DFT results

According to DFT-r2SCAN, monoclinic Sr$_{10}$Ca [C2/m] has a states at the Fermi level of 0.69 per eV per atom.
At the DFT-r2SCAN level, hexagonal ZrTiSnC [P6$_{3}$mc] shows a states at the Fermi level of 0.43 per eV per atom.
At the DFT-r2SCAN level, tetragonal Y$_{2}$Cu$_{3}$AgGe$_{4}$ [P$\bar{4}$m2] shows a states at the Fermi level of 0.37 per eV per atom.
According to DFT-r2SCAN, tetragonal SrMgPt$_{2}$Sn [I$\bar{4}$m2] has a states at the Fermi level of 0.43 per eV per atom.
At the DFT-r2SCAN level, CaN2 [C2/c] shows a states at the Fermi level of 0.17 per eV per atom.
At the DFT-r2SCAN level, Ba2CrH6 [Fm-3m] shows a states at the Fermi level of 0.30 per eV per atom.
According to DFT-r2SCAN, SrAg3Ge [P4/nmm] has a states at the Fermi level of 0.41 per eV per atom.
According to DFT-r2SCAN, MgPd5Al6 [Cmmm] has a states at the Fermi level of 0.26 per eV per atom.
According to DFT-r2SCAN, UIrAl [P-62m] has a states at the Fermi level of 0.60 per eV per atom.
At the DFT-r2SCAN level, Y4Ag3 [I4/mmm] shows a states at the Fermi level of 0.68 per eV per atom.
At the DFT-r2SCAN level, orthorhombic V$_{7}$C$_{3}$ [Pnma] shows a states at the Fermi level of 0.60 per eV per atom.
At the r2SCAN+rVV10 level, monoclinic CrTiTe$_{4}$ [P2/m] shows a states at the Fermi level of 0.34 per eV per atom.